First-principles data

formula & case & method & remark & result \\
\hline
a free-standing (112) film of 8 cation layers cut from tetragonal (P42/nmc) ZrO2 & indexed on a 3.6 × 3.6 × 5.2 Å cell, with 4 H2O taken up on each face per 37 Å² cell & LDA on r2SCAN+rVV10 geometries & not checked against measurements; it may have no barrier to the lower form; sensitive to the arrangement of H; only metastable & magnitude of the difference between its faces' vacuum levels 0.01 eV \\
unsupported 2-cation-layer Hf0.5Zr0.5O2 (111) slab cleaved from the monoclinic P21/c phase & Hf and Zr in alternate planes, with 4 H2O taken up on each face per 49 Å² cell & PBEsol on r2SCAN+rVV10 geometries & not checked against measurements; sensitive to the arrangement of H & magnitude of the difference between its faces' vacuum levels 0.16 eV \\
free-standing (100) slab of polar orthorhombic (Pca21) HfO2 with 4 cation layers & polar axis c, with 2 H2O taken up on each face per 25 Å² cell & HSE06 on r2SCAN+rVV10 geometries & not checked against measurements; sensitive to the arrangement of H & magnitude of the difference between its faces' vacuum levels 0.00 eV; change in ionisation energy from the bare film (from the bulk band edge, mean of both faces) -2.08 eV \\